First-principles data

Q: What does r²SCAN molecular dynamics give for the recoil ejection of H from the surface of hydrogen-terminated Si0.5Ge0.5 (100)-(2×1) with singly capped dimer atoms, modified by adding 0.8 × 10¹⁴ cm⁻² of HCl (PKA: H with 1 H–Ge bond to the surface, depth from topmost atom: 0.41 Å, E_PKA = 3.327 eV, direction: outward normal, cell: 1.22 nm², temperature: 0 K, one trajectory)?
A: The restoring force on H at 2.26 fs is 2.68 eV/Å, the restoring force on H at 5.26 fs is 2.18 eV/Å, the restoring force on H at 9.74 fs is 0.70 eV/Å and the restoring force on H at 16.1 fs is 0.28 eV/Å.

Task: estimate the r²SCAN molecular dynamics result for the recoil ejection of H from the surface of hydrogen-terminated silicon (111) surface (one H per topmost atom) after uptake of 5.2 HF per square nanometer (PKA: H with 1 H–Si bond to the surface, depth from topmost atom: 1.44 Å, E_PKA = 4.168 eV, direction: outward normal, cell: 1.15 nm², temperature: 0 K, one trajectory).
Answer: restoring force on H at 1.95 fs 2.03 eV/Å, restoring force on H at 4.16 fs 2.73 eV/Å, restoring force on H at 6.98 fs 2.50 eV/Å, restoring force on H at 11.44 fs 0.92 eV/Å, restoring force on H at 20.12 fs 0.30 eV/Å and restoring force on H at 43.15 fs -0.01 eV/Å